crystal; system; functional; remark; result
amorphous WO3 with 4.1 OH per nm² (a model of tungsten's native oxide), carrying the product of O-H* + Ru(acac)2(CO)2 → O-Ru(acac)(CO)2* + Hacac; H2 adsorbed, surface cell area 1.46 nm²; optB88-vdW//r2SCAN+rVV10; "not checked against measurements; one patch of a glass that a learned potential made; the precursor's own reaction is doubtful"; molecular adsorption energy (negative if bound) -0.11 eV
W(110), with half a layer of O in threefold hollows (2×1); MoCl5 adsorbed, 1.13 nm² cell; transition-state theory on r2SCAN+rVV10; not checked against measurements; "molecular desorption activation energy from the local Arrhenius slope at 250 °C 2.33 eV; log10 of the attempt frequency for molecular desorption in s⁻¹ at 250 °C 17.3; common logarithm of k_des in s⁻¹ for the molecularly adsorbed species leaving intact at 150 °C -10.5; common logarithm of k_des in s⁻¹ for the molecularly adsorbed species leaving intact at 250 °C -5.1; common logarithm of k_des in s⁻¹ for the molecularly adsorbed species leaving intact at 350 °C -1.6; common logarithm of k_des in s⁻¹ for the molecularly adsorbed species leaving intact at 450 °C 1.0"
bare c-TaN(100) (distorted); reaction Ru(acac)3 → Ru(acac)2* + acac* (Ru(acac)3 = tris(acetylacetonato)ruthenium), supercell area 1.54 nm², p_gas = 10 Pa; transition-state theory on r2SCAN+rVV10; "this method missed its lab check on sticking probabilities; crowded by its periodic images; from a constrained structure, not a true saddle; the adsorbed molecule has a nearly broken bond; the ideal slab's distortion is peculiar to this cell; with estimated vibrations"; "Arrhenius activation energy of the reaction from the adsorbed state at 250 °C 0.65 eV; log10 of the pre-exponential factor for the reaction from the adsorbed state in s⁻¹ at 250 °C 12.0; log10 k_fwd (k_fwd in s⁻¹, adsorbed reactant) at 250 °C 5.8"
clean TiSi₂(001) with the C54 structure; "reaction C5H4N* + H2O → pyridine + OH* at a full inhibitor layer of pyridine (bound by pyridine → C5H4N* + H*; 3.8 per nm²), surface cell area 1.57 nm²"; optB88-vdW//r2SCAN+rVV10; "r2SCAN+rVV10 missed its lab check on layers' densities and losses; other bonds change too; the slab has a lower form"; "reaction energy to the adsorbed products, relative to the separated reactants -1.73 eV; E(separated products) − E(separated reactants) -0.14 eV; desorption energy of the gaseous by-product 1.60 eV"
hydrogen-passivated Si₀.₅Ge₀.₅(100)-(2×1) surface with a single H on every dimer atom; reaction Si-H* + PH2(tBu) → Si-PH(tBu)* + H2 (PH2(tBu) = (tert-butyl)phosphine), supercell area 1.22 nm², p_gas = 10 Pa; transition-state theory on r2SCAN+rVV10; "this method missed its lab check on sticking probabilities; one random arrangement of the alloy; with estimated vibrations"; "Arrhenius activation energy of the reaction from the adsorbed state at 250 °C 1.73 eV; log10 of the pre-exponential factor for the reaction from the adsorbed state in s⁻¹ at 250 °C 12.0; log10 k_fwd (k_fwd in s⁻¹, adsorbed reactant) at 250 °C -4.6; log10(k_−1/s⁻¹) for the reverse step at 250 °C -1.5; log10 of the probability of reaction per gas-surface collision at 250 °C -18.5"
unpassivated a-HfO₂ slab without adsorbates; "reaction [C6H5N]H* + Hf(NMe2)4 → [C6H5N]Hf(NMe2)3* + HNMe2 (Hf(NMe2)4 = tetrakis(dimethylamido)hafnium) at a full inhibitor layer of aniline (bound by aniline → C6H6N* + H*; 1.7 per nm²), less one molecule per cell,, surface cell area 1.19 nm²"; HSE06-D3(BJ)//r2SCAN+rVV10; "not checked against measurements; one patch of a glass that a learned potential made; the reference layer relaxed to a lower form"; "ΔETS (vs. separated reactants) -1.95 eV; reaction barrier from the adsorbed state 1.38 eV; reaction energy to the adsorbed products, relative to the separated reactants -2.78 eV; E(separated products) − E(separated reactants) -2.17 eV"
bare (100) face of TiN; reaction RuCpEt(CO)2 → Ru(C5H5)Et(CO)* + CO* (RuCpEt(CO)2 = dicarbonyl(cyclopentadienyl)(ethyl)ruthenium), surface cell area 1.16 nm²; optB88-vdW//r2SCAN+rVV10; not checked against measurements; reaction energy from the separated reactants to the adsorbed products, with the surface annealed -1.13 eV
OH-terminated amorphous SiO₂ (4.1 OH nm⁻²); "reaction O-H* + Ru(EtCp)2 → O-Ru(EtCp)* + EtCpH (Ru(EtCp)2 = bis(ethylcyclopentadienyl)ruthenium) at a full inhibitor layer of (tert-butyl)(dimethylamino)dimethylsilane (bound by SiMe2(tBu)(NMe2) + H* → SiC6H15* + C2H7N; 2.1 per nm²), supercell area 1.45 nm², p_gas = 10 Pa"; transition-state theory on ωB97M-V//r2SCAN+rVV10; "not checked against measurements; an unconfirmed saddle; one patch of a glass that a learned potential made; the slab has a lower form; with estimated vibrations"; "Arrhenius activation energy of the reaction from the adsorbed state at 250 °C 2.53 eV; log10 k_fwd (k_fwd in s⁻¹, adsorbed reactant) at 250 °C -13.3; log10(k_−1/s⁻¹) for the reverse step at 250 °C 12.0; log10 of the probability of reaction per gas-surface collision at 250 °C -23.5"
Si(100)(2×1) saturated with one NH₂/H pair per dimer (all NH₂ on one side of the row); reaction Si-H* + RuCp2 → Si-Ru(C5H5)* + CpH (RuCp2 = bis(cyclopentadienyl)ruthenium), supercell area 1.18 nm², p_gas = 10 Pa; transition-state theory on r2SCAN+rVV10; this method missed its lab check on sticking probabilities; "log10 of the pre-exponential factor for the reaction from the adsorbed state in s⁻¹ at 250 °C 13.6; log10 k_fwd (k_fwd in s⁻¹, adsorbed reactant) at 250 °C -8.0"
wurtzite ZnO(0001) surface hydroxylated with 5.6 OH/nm² at bridging sites; reaction O-H* + HfCp(NMe2)3 → O-Hf(C5H5)(NMe2)2* + HNMe2 (HfCp(NMe2)3 = (cyclopentadienyl)tris(dimethylamido)hafnium), supercell area 1.08 nm², p_gas = 10 Pa; transition-state theory on r2SCAN+rVV10; "this method missed its lab check on sticking probabilities; a lower path may exist; a lower, reacted state exists; other bonds change too; the polar slab has an unscreened field"; "log10(k_−1/s⁻¹) for the reverse step at 250 °C 8.7; log10 of the probability of reaction per gas-surface collision at 250 °C 0.0"
bare molybdenum(110); "reaction AlCl3 → AlCl2* + Cl* at a full inhibitor layer of aniline (bound by aniline → C6H6N* + ½ H2; 2.6 per nm²), surface cell area 1.54 nm²"; r2SCAN+rVV10; the inhibitors move aside, over an unknown barrier; "reacting Al-Cl distance at the transition state 2.66 Å; reacting Al-Mo distance at the transition state 3.10 Å; reacting Cl-Mo distance at the transition state 2.62 Å"
bare cobalt(0001); "reaction Ru(tmm)(CO)3 → Ru(tmm)(CO)2* + CO* (Ru(tmm)(CO)3 = tricarbonyl(trimethylenemethane)ruthenium) at a full inhibitor layer of (dimethylamino)trimethylsilane (bound by SiMe3(NMe2) → SiC5H14N* + ½ H2; 2.0 per nm²), supercell area 1.47 nm², p_gas = 10 Pa"; transition-state theory on r2SCAN+rVV10; "not checked against measurements; from a constrained structure, not a true saddle; the inhibitors move aside, over an unknown barrier; the top may be a constrained point on the way into the layer; with estimated vibrations"; "Arrhenius activation energy of the reaction from the adsorbed state at 250 °C 0.27 eV; log10 of the pre-exponential factor for the reaction from the adsorbed state in s⁻¹ at 250 °C 12.8; log10 k_fwd (k_fwd in s⁻¹, adsorbed reactant) at 250 °C 10.3; log10(k_−1/s⁻¹) for the reverse step at 250 °C -0.9; log10 of the forward rate per site in s⁻¹ at 250 °C, ignoring the reverse reaction 2.4"
bare ruthenium(0001); "reaction Mn(EtCp)2 → C14H17Mn* + H* (by C-H scission; Mn(EtCp)2 = bis(ethylcyclopentadienyl)manganese), supercell area 1.01 nm², p_gas = 10 Pa"; transition-state theory on optB88-vdW//r2SCAN+rVV10; "r2SCAN+rVV10 missed its lab check on sticking probabilities; crowded by its periodic images; other bonds change too"; log10(k_−1/s⁻¹) for the reverse step at 250 °C 5.1
bare Pt(111); "reaction Hf(NMe2)4 → C8H23HfN4* + H* (by C-H scission; Hf(NMe2)4 = tetrakis(dimethylamido)hafnium) at a full inhibitor layer of butanal (bound by butanal → C4H7O* + ½ H2; 5.4 per nm²), 1.67 nm² cell"; optB88-vdW//r2SCAN+rVV10; "not checked against measurements; an unconfirmed saddle; the inhibitors move aside, over an unknown barrier; the reference layer relaxed to a lower form"; "ΔETS (vs. separated reactants) 1.09 eV; reaction barrier from the adsorbed state 1.91 eV; ΔETS, inhibited minus uninhibited surface, each at its best site 4.01 eV"
bare tantalum(110); "reaction Ru(tmm)(CO)3 → C7H5O3Ru* + H* (by C-H scission; Ru(tmm)(CO)3 = tricarbonyl(trimethylenemethane)ruthenium), surface cell area 1.23 nm²"; r2SCAN+rVV10; not checked against measurements; reaction energy to the adsorbed products, relative to the separated reactants -9.00 eV
bare copper(111); "reaction 2 PC8H18O3* → PC8H18O2* + PC8H17O3* + HO* at a full inhibitor layer of octylphosphonic acid (bound by OctPO3H2 → PC8H18O3* + ½ H2; 5.4 per nm²), surface cell area 1.48 nm²"; transition-state theory on rev-vdW-DF2//r2SCAN+rVV10; "r2SCAN+rVV10 missed its lab check on layers' densities and losses; a lower path may exist; other bonds change too; with estimated vibrations"; "kB T² d ln k_fwd/dT at 250 °C 2.57 eV; common logarithm of the forward-reaction rate coefficient in s⁻¹ at 250 °C -11.3; log10 of the forward rate per site in s⁻¹ at 250 °C, ignoring the reverse reaction -11.3"
disordered RuO2 layer on Ru(0001), with 3.8 OH per nm² (a model of ruthenium's native oxide); reaction RuCpEt(CO)2 → Ru(C5H5)(CO)2* + Et* (RuCpEt(CO)2 = dicarbonyl(cyclopentadienyl)(ethyl)ruthenium), 1.57 nm² cell, gas at 10 Pa; transition-state theory on optB88-vdW//r2SCAN+rVV10; "r2SCAN+rVV10 missed its lab check on sticking probabilities; its electronic state is in doubt; one patch of a glass that a learned potential made; the product can fall back, so it assumes a further step that takes 1 s; with estimated vibrations"; "log10 of the net turnover frequency in s⁻¹ at 150 °C, neglecting competing reactions -11.6; log10 of the net turnover frequency in s⁻¹ at 250 °C, neglecting competing reactions -12.2; log10 of the net turnover frequency in s⁻¹ at 350 °C, neglecting competing reactions -12.6; log10 of the net turnover frequency in s⁻¹ at 450 °C, neglecting competing reactions -12.9"
hydroxylated rutile SnO2(110), with 4.7 terminal OH and 4.7 bridging OH per nm²; "MoO2Cl2 adsorbed on a full inhibitor layer of (dimethylamino)trimethylsilane (bound by SiMe3(NMe2) + H* → SiC3H9* + C2H7N; 2.3 per nm²), less one molecule per cell,, 1.29 nm² cell"; transition-state theory on optB88-vdW//r2SCAN+rVV10; "not checked against measurements; sensitive to the slab's thickness; with estimated vibrations"; "molecular desorption activation energy from the local Arrhenius slope at 400 °C 0.82 eV; common logarithm of k_des in s⁻¹ for the molecularly adsorbed species leaving intact at 250 °C 9.5; common logarithm of k_des in s⁻¹ for the molecularly adsorbed species leaving intact at 400 °C 11.3; common logarithm of k_des in s⁻¹ for the molecularly adsorbed species leaving intact at 550 °C 12.4"
(0001) facet of hexagonal La₂O₃ bearing 10.0 hydroxyl (OH) groups per square nanometer; "reaction Ru(tmm)(CO)3 → Ru(tmm)(CO)2* + CO (Ru(tmm)(CO)3 = tricarbonyl(trimethylenemethane)ruthenium) at a full inhibitor layer of butanethiol (bound by BuSH + OH* → C4H9S* + H2O; 5.8 per nm²), less one molecule per cell,, surface cell area 1.20 nm²"; rev-vdW-DF2//r2SCAN+rVV10; "not checked against measurements; from a constrained structure, not a true saddle; the slab has a lower form; the surface has many forms, and lower ones may exist"; "ΔETS (vs. separated reactants) 3.47 eV; reaction barrier from the adsorbed state 4.06 eV; ΔETS, inhibited minus uninhibited surface, each at its best site 2.46 eV"
Cu₂O(100) with 5.6 bridging OH per 100 Å² (model for the native oxide on copper); "reaction O-H* + HfCl4 → O-HfCl3* + HCl at a full inhibitor layer of 3-hexyne (bound by hexyne + H* → C6H11*; 2.8 per nm²), surface cell area 1.43 nm²"; optB88-vdW//r2SCAN+rVV10; not checked against measurements; E(separated products) − E(separated reactants) -0.57 eV
bare rhodium(111); "MoCl5 adsorbed on a full inhibitor layer of (dimethylamino)trimethylsilane (bound by SiMe3(NMe2) → SiC5H14N* + ½ H2; 2.0 per nm²), surface cell area 0.99 nm²"; r2SCAN+rVV10; "r2SCAN+rVV10's magnetism here may be an artefact; the inhibitors move aside, over an unknown barrier"; "minimum Cl(molecule)–Rh(surface) distance 2.34 Å; minimum Mo(molecule)–Rh(surface) distance 2.48 Å; z(Mo, precursor) − z(top heavy atom, undisturbed layer) -2.7 Å; net Bader charge of the adsorbed molecule -1.04 e"
amorphous Si3N4 with 4.3 NH2 and 4.3 NH per nm², carrying the product of N-H* + CoCp2 → N-Co(C5H5)* + CpH; reaction Co(C5H5)* + H2 → CoH(C5H5)* + H* (with that H on an atom that held the fragment), surface cell area 1.16 nm²; rev-vdW-DF2//r2SCAN+rVV10; "not checked against measurements; a bond of the adsorbed molecule is much longer than in the gas; includes a rearrangement of the surface; its edge-sharing tetrahedra may be unusually reactive; one patch of a glass that a learned potential made; the precursor's own reaction is doubtful; the reference surface relaxed to a lower form; the slab has a lower form"; reaction barrier from the adsorbed state 0.77 eV
H/Ge(100)-(2×1) at one H per dimer atom; tricarbonyl(trimethylenemethane)ruthenium adsorbed, surface cell area 1.28 nm²; HSE06-D3(BJ)//r2SCAN+rVV10; not checked against measurements; molecular adsorption energy (negative if bound) -0.54 eV
amorphous Al₂O₃ surface with an OH density of 7.2 nm⁻² and chemisorbed O-Co(C₅H₅)* formed when cobaltocene reacts at O-H* and releases CpH; reaction Co(C5H5)* + H2 → CoH* + CpH, surface cell area 1.11 nm²; r2SCAN+rVV10; "not checked against measurements; a spin crossing wasn't calculated; its electronic state is in doubt; one patch of a glass that a learned potential made; the precursor's own reaction is doubtful; the reference surface isn't in its lowest form; the reference surface relaxed to a lower form; the slab has a lower form; the surface rearranged as it relaxed"; ΔETS (vs. separated reactants) 0.62 eV